Calculated properties

Formula	Space group	System	Theory	IP [eV]
SrSeO4	I41/a	(001) surface	DFT (r2SCAN)	7.51
gamma-O7Si2Y2	P21/c	(010) surface	DFT (r2SCAN)	6.66
rhombohedral Ba3O8Ta2	R-3m	(01-15) surface	DFT (r2SCAN)	6.18
chalcopyrite As2GeMg	-	(110) surface	r2SCAN+rVV10	5.44
K2GeAs2	Ibam	(010) surface	DFT (r2SCAN)	2.96
rhombohedral Ca3MgTe4	R-3m	(01-18) surface	DFT (r2SCAN)	4.95
ZnAl2GeN4	Pmn21	(010) surface	r2SCAN+rVV10	5.52
monoclinic CsI4	P21/c	(102) surface	r2SCAN+rVV10	5.84
trigonal Al3Ca3O14SbSi2	P321	(10-10) surface	DFT (r2SCAN)	6.70
orthorhombic O5PaSb	Cmce	(011) surface	DFT (r2SCAN)	6.42
zinc blende BePo	F-43m	(110) surface	DFT (r2SCAN)	4.91
orthorhombic Mg2S2SeZn	Cmc21	(110) surface	r2SCAN+rVV10	6.67
monoclinic CaNb2O6	P21/c	(012) surface	DFT (r2SCAN)	6.42
rhombohedral Sb3Te6Y	R-3m	(0001) surface	r2SCAN+rVV10	5.43
monoclinic Al2Ca3N4	C2/c	(100) surface	DFT (r2SCAN)	2.11
Na2PdBr6	P21/c	(10-2) surface	r2SCAN+rVV10	6.92